DFT results

Formula; Case; Method; Remark; Isotropic ⁹¹Zr hyperfine coupling a [MHz]
monoclinic zirconium oxide; interstitial O neighboring interstitial O, charge +1, spin 1/2, about C1 symmetry, nucleus: Zr with 8 O at 2.05 to 2.83 Å, 2.83 Å from the atom with the most spin; DD-PBE0 on HSE06 geometries; "the isotropic part is numerically unsure by about 3 MHz; the isotropic part lacks core polarization"; -4.99